Task: estimate the r²SCAN result for a (010) slab of Pb$_{3}$TeO$_{4}$I$_{2}$ in Amm2, orthorhombic (8.6 Å thin film).
Answer: electron affinity (EA) 4.72 eV

Q: What does HSE give for a (110) slab of IrRaNaH$_{6}$ in F$\bar{4}$3m, cubic (8.4 Å thin film) (remark: doubtful: the cells may differ in a second way, such as a distortion that only some of them made, so their differences needn't come from the stated change)?
A: The electron affinity (EA) is 1.43 eV.

Q: What does PBEsol+D3(BJ) give for the (311) surface of alpha-Sn in Fd-3m (9.9 Å film, hydrogen-capped)?
A: The electron affinity (EA) is 4.14 eV.

Q: What does TASK give for a (010) slab of Ga$_{2}$InSb$_{3}$ in Cmc2$_{1}$, orthorhombic (11.4 Å thin film)?
A: The electron affinity (EA) is 3.74 eV.